DFT results

PET-OMat-S (machine-learned potential) gives trigonal CaSn₂ intermetallic (space group #164) (uniaxial strain ∥ [112̄0]: +3%) (remark: without LO-TO splitting) a top zone-centre optical mode of 149 cm⁻¹.